Simulation summary

Formula, Space group, Case, Theory, Remark, IP [eV]
TiHfS₄(100), P2₁, film thickness 11.6 Å, r2SCAN, -, 6.3
ZnMnCr₂F₈(100), C2/m, film thickness 6.8 Å, r2SCAN+rVV10, not the ground state, 3.1
BeHg3Te4, I-42m, "(100) surface, 12.6 Å film", HSE06, "doubtful: the cells may differ in a second way, such as a distortion that only some of them made, so their differences needn't come from the stated change", 5.4
SnNiO₃(0001), R3̄, film thickness 9.2 Å, HSE06, -, 6.7
ZrGeSeTe3, Cmc21, "sheet, 1 layer", r2SCAN+D3(BJ)-ATM, -, 5.0
Sc2Se3, P-3m1, "sheet, 3 layers", LDA, -, 6.4
HfLi₂Cl₆, R3̄, "two-dimensional crystal, 2 ML", r2SCAN+D3(BJ), -, 8.5
ScOBr, -, "neutral O vacancy in a sheet, 24-atom cell", HSE06, -, 5.7
ZrO₂, -, "slab cut parallel to the (001) plane, ~8 Å thick, outermost O replaced by S", WC, -, 6.6
Na₃H₂I, -, "slab cut parallel to the (100) plane, approximately 9 Å thick, indexed in the ordered unit cell, with Ag on the outermost Na sites", MS1, -, 5.5
SiBiTe₃, -, "neutral Te-site vacancy in a sheet, 30 atoms per supercell", PBEsol, doubtful, 5.2
Bi₂SSe₂(001), Pnma, film thickness 11.5 Å, MS0, -, 5.6
SiP, R3̄m, "two-dimensional crystal, 2 ML", r2SCAN+D3(BJ), -, 5.5
HfSe₂, R3̄m, "two-dimensional crystal, 4 ML", HSE12, -, 6.3
SnGe₅(110), Cmc2₁, H-capped slab of thickness 12.3 Å, PBEsol, -, 4.4
In2Al2AsSb3, P3m1, "(11-20) surface, 6.6 Å film", LDA, -, 5.1
CdPb₂O₂Cl₂, C2/m, "two-dimensional crystal, 2 ML", HSE06, -, 6.4
ZnSnSeTe, -, two-dimensional crystal, HSE06, doubtful, 6.4
CsCuF3, P4/mbm, "(100) surface, 12.9 Å film", HSE06, doubtful: this k-mesh is coarse for a metal, 7.9
Ga3N2P, P3m1, "(11-20) surface, 10.2 Å film", LDA, -, 4.9
RbLiGeF6, P312, "(11-20) surface, 10.4 Å film", HSE06, -, 8.3
InBiS₃(001), Pnma, film thickness 13.0 Å, HISS, -, 6.8
VMnRbBr₆(112̄0), P312, film thickness 6.7 Å, HSE06, -, 7.4
AlAgS₂(100), Pna2₁, film thickness 9.9 Å, r2SCAN+D4, -, 6.2